[PBEsol+DMFT] CuMg7O8 (No. 123): long-time d-shell moment in the paramagnet (maximum over sites) = 0.925 μ_B, maximum equal-time d-shell moment = 0.963 μ_B
[PBEsol+DMFT] lanthanum cuprate (La2CuO4) (No. 64): long-time d-shell moment in the paramagnet (maximum over sites) = 0.790 μ_B, maximum equal-time d-shell moment = 0.918 μ_B
[PBEsol+DMFT] CoLa (No. 194), Au replacing Co, 1/16 substitution: long-time d-shell moment in the paramagnet (maximum over sites) = 0.452 μ_B, maximum equal-time d-shell moment = 1.477 μ_B
[PBEsol+DMFT] V6AuSi (Pm-3), neutral Au-on-Si antisite, 32-atom cell: long-time d-shell moment in the paramagnet (maximum over sites) = 0.349 μ_B, maximum equal-time d-shell moment = 1.931 μ_B
[PBEsol+DMFT] FeZr3 (No. 123): long-time d-shell moment in the paramagnet (maximum over sites) = 0.570 μ_B, maximum equal-time d-shell moment = 1.772 μ_B
[PBEsol+DMFT] GaCo2Fe (No. 225), Cr replacing Fe, doped with 25% chromium: long-time d-shell moment in the paramagnet (maximum over sites) = 2.560 μ_B, maximum equal-time d-shell moment = 2.979 μ_B
[PBEsol+DMFT] Mn2ErGe2 (100) (No. 139), 7.8 Å thin film: long-time d-shell moment in the paramagnet (maximum over sites) = 2.988 μ_B, maximum equal-time d-shell moment = 3.257 μ_B
[PBEsol+DMFT] Mn4WNb (No. 216): long-time d-shell moment in the paramagnet (maximum over sites) = 0.752 μ_B, maximum equal-time d-shell moment = 2.175 μ_B
[PBEsol+DMFT] CoIr4 (110) (No. 87), 4.2 Å thin film: long-time d-shell moment in the paramagnet (maximum over sites) = 0.645 μ_B, maximum equal-time d-shell moment = 1.601 μ_B, quasiparticle mass renormalisation = 1.279
[PBEsol+DMFT] FeAsSb (No. 10): long-time d-shell moment in the paramagnet (maximum over sites) = 0.678 μ_B, maximum equal-time d-shell moment = 1.769 μ_B, quasiparticle mass renormalisation = 1.806
[PBEsol+DMFT] MnTiO4 (No. 14): long-time d-shell moment in the paramagnet (maximum over sites) = 2.929 μ_B, maximum equal-time d-shell moment = 3.135 μ_B
[PBEsol+DMFT] hP12-WB2 (P63/mmc), Pd substituting for W, 6.25% Pd: long-time d-shell moment in the paramagnet (maximum over sites) = 0.018 μ_B, maximum equal-time d-shell moment = 0.885 μ_B
[PBEsol+DMFT] FeMnCr6 (No. 123), Ni replacing Fe, 1/4 substitution: long-time d-shell moment in the paramagnet (maximum over sites) = 1.681 μ_B, maximum equal-time d-shell moment = 2.503 μ_B
[PBEsol+DMFT] VNbP (No. 157): long-time d-shell moment in the paramagnet (maximum over sites) = 0.180 μ_B, maximum equal-time d-shell moment = 1.852 μ_B
[PBEsol+DMFT] magnesium orthosilicate (Mg2SiO4) (No. 36), Co replacing Mg (6-fold site), doped with 8.33% cobalt: long-time d-shell moment in the paramagnet (maximum over sites) = 2.857 μ_B, maximum equal-time d-shell moment = 2.883 μ_B
[PBEsol+DMFT] γ-CuTi-type AgTi: long-time d-shell moment in the paramagnet (maximum over sites) = 0.038 μ_B, maximum equal-time d-shell moment = 1.671 μ_B
[PBEsol+DMFT] RuLaK2O6 (No. 225), neutral O monovacancy, 30-atom simulation cell: long-time d-shell moment in the paramagnet (maximum over sites) = 1.344 μ_B, maximum equal-time d-shell moment = 2.013 μ_B
[PBEsol+DMFT] Nb2ScO6 (010) (No. 14), 4.8 Å thin film: long-time d-shell moment in the paramagnet (maximum over sites) = 0.256 μ_B, maximum equal-time d-shell moment = 1.441 μ_B, quasiparticle mass renormalisation = 1.207
[PBEsol+DMFT] ordered Zr0.75Ti0.25Te2 (No. 12), neutral Te monovacancy (site 1 of 4), 24-atom simulation cell: long-time d-shell moment in the paramagnet (maximum over sites) = 0.732 μ_B, maximum equal-time d-shell moment = 1.678 μ_B
[PBEsol+DMFT] Pt7Nb (No. 2): long-time d-shell moment in the paramagnet (maximum over sites) = 0.048 μ_B, maximum equal-time d-shell moment = 1.692 μ_B, quasiparticle mass renormalisation = 1.007
[PBEsol+DMFT] CoFe2Mn2 (10-11) (No. 166), 6.3 Å thin film: long-time d-shell moment in the paramagnet (maximum over sites) = 2.754 μ_B, maximum equal-time d-shell moment = 3.171 μ_B
[PBEsol+DMFT] Mn4Sc4SiGe3 (No. 6) (remark: not the ground state): long-time d-shell moment in the paramagnet (maximum over sites) = 3.179 μ_B, maximum equal-time d-shell moment = 3.420 μ_B
[PBEsol+DMFT] Zn2Rh3Mo (No. 123): long-time d-shell moment in the paramagnet (maximum over sites) = 0.118 μ_B, maximum equal-time d-shell moment = 1.786 μ_B, quasiparticle mass renormalisation = 1.148
[PBEsol+DMFT] VNb2HfN4 (No. 156): long-time d-shell moment in the paramagnet (maximum over sites) = 0.191 μ_B, maximum equal-time d-shell moment = 1.732 μ_B